Calculated properties

| compound | symmetry | system | method | remark | result |
|---|---|---|---|---|---|
| CaO | Fm-3m | (211)-oriented surface, stepped cleavage, slab 15.6 Å thick, in-plane lattice vectors of 6.78 and 8.30 Å, top calcium atom | r2SCAN meta-GGA | - | partial charge from Bader analysis 1.47 e; minimum Ca-O distance 2.104 Å |
| LiF | Fm-3m | (111)-oriented surface, one face of a slab cut with steps, 16.1 Å thick, lateral cell 5.64 by 5.64 Å, included angle 60°, Li lying 1.10 Å under that face's outermost atom | r2SCAN meta-GGA | a lower structure may be missing; may depend on the slab's thickness | partial charge from Bader analysis 0.91 e; minimum Li-F distance 1.82 Å |
| Bi | R-3m | (11-20)-oriented surface, A7 structure, 15.9 Å slab, with a stepped cut in a cell of 7.85 × 8.69 Å at 108°, for the Bi atom 1.71 Å below the outermost atom | r2SCAN meta-GGA | may depend on the slab's thickness | partial charge from Bader analysis -0.02 e; nearest-neighbour Bi-Bi distance 3.016 Å |
| MoC | P-6m2 | (10-10)-oriented surface, WC-type structure, 17.7 Å thick slab, stepped surface, 5.64 × 5.82 Å cell, one of the two faces, C atom 1.43 Å below the topmost atom | r2SCAN meta-GGA | - | partial charge from Bader analysis -1.37 e; minimum C-Mo distance 2.173 Å |
| Si | Fd-3m | (310)-oriented surface, one face of a slab cut with steps, 18.1 Å thick, lateral cell 10.18 by 10.18 Å, included angle 115°, Si lying 0.14 Å under that face's outermost atom | r2SCAN meta-GGA | - | partial charge from Bader analysis 0.21 e; nearest-neighbour Si-Si distance 2.43 Å |
| SiO2 | P3121 | (10-10)-oriented surface, α-quartz structure, 17.0 Å slab, a corrugated cut whose sides interlock by 1.15 Å, with O outermost on both sides, reconstructed in a cell of 7.31 × 7.31 Å at 96°, on one of the slab's two faces, for the Si atom 1.14 Å below the outermost atom | r2SCAN meta-GGA | the slab may have begun to change phase, so it may depend on the thickness; may depend on the slab's thickness | partial charge from Bader analysis 3.22 e; minimum Si-O distance 1.631 Å |
| BeO | P63mc | (0001)-oriented surface, wurtzite, 21.9 Å thick slab, stepped cleavage in a 5.39 × 5.39 Å surface cell with a 60° cell angle, Be atom 1.20 Å beneath the topmost atom of one of the two surfaces | r2SCAN meta-GGA | may depend on the slab's thickness | partial charge from Bader analysis 1.73 e; minimum Be-O distance 1.527 Å |